{"compound": "GeBiSbTe4", "system": "sheet", "method": "PBE", "hole effective mass (harmonic mean over directions) [m_e]": 0.490}
{"compound": "SiO2", "space_group": "P41212, no. 92", "system": "at 6 GPa", "method": "PBEsol", "enthalpy relative to the I4/mmm phase [meV/atom]": -180.5}
{"compound": "FeAs", "space_group": "Fm-3m, no. 225", "method": "AM05", "remark": "not the ground state", "magnetization M [μ_B/atom]": 1.1}
{"compound": "ordered Sn0.5Si0.5O2", "space_group": "P21/c, no. 14", "method": "PBE", "cell volume per atom [Å³/atom]": 10}
{"compound": "Sc3BSn", "space_group": "Pm-3m, no. 221", "system": "-1% uniaxial strain along [111]", "method": "PET-OMat-S (machine-learned potential)", "lowest ω_opt(Γ) (< 0 if imaginary) [cm⁻¹]": 126.9}
{"compound": "Hg2O", "space_group": "Pn-3m", "method": "PBE", "remark": "doubtful", "near-Fermi-level density of states (DOS, window half-width ≈ 0.2 eV) [states/eV per atom]": 0.342}
{"compound": "Au2InScF6", "space_group": "Fm-3m, no. 225", "method": "vdW-DF-C09", "near-Fermi-level density of states (DOS, window half-width ≈ 0.2 eV) [states/eV per atom]": 0.328}
{"compound": "NaCuO", "space_group": "P4/mmm, no. 123", "method": "LDA", "remark": "doubtful: it includes the strain energy of another functional's geometry", "ΔHf [eV/atom]": -1.0}
{"compound": "La2NiZnS6", "space_group": "R-3, no. 148", "method": "PET-OMAD-S (machine-learned potential)", "remark": "without LO-TO splitting", "highest optical phonon frequency at Γ [cm⁻¹]": 321}
{"compound": "Hg11Ga4P4Cl16", "space_group": "C2/m, no. 12", "method": "PBEsol", "calculated energy gap [eV]": 2.3}
{"compound": "MnFePt6", "space_group": "P4/mmm, no. 123", "system": "-1.6% biaxial strain in the (100) plane", "method": "PET-OMat-S (machine-learned potential)", "cell volume per atom [Å³/atom]": 15}
{"compound": "ordered GaSb0.25P0.75", "space_group": "P-43m, no. 215", "system": "on the lattice of Al4SbP3", "method": "PBEsol", "K0 [GPa]": 69}
{"compound": "Ag3Bi2", "space_group": "P-3m1, no. 164", "method": "PBEsol", "remark": "without LO-TO splitting", "highest optical phonon frequency at Γ [cm⁻¹]": 148}
{"compound": "SnGe3Se4", "space_group": "Pm", "system": "+3.38% shear strain between [010] and [001]", "method": "LAK", "average electron effective mass [m_e]": 0.24}
{"compound": "CaF2", "space_group": "Pmc21, no. 26", "experiment": "CaF2 (Fm-3m): static permittivity = 6.64 (303 K)", "method": "PBEsol", "static relative permittivity": 9}
{"compound": "Ni3SnPbS2", "space_group": "R-3m, no. 166", "method": "PBE", "near-Fermi-level density of states (DOS, window half-width ≈ 0.2 eV) [states/eV per atom]": 0.523}